DFT results

DFT (PBEsol) run on trigonal In3AgLa2 in P3m1, at 6 GPa (remark: without LO-TO splitting) finished: highest Γ-point phonon frequency = 177 1/cm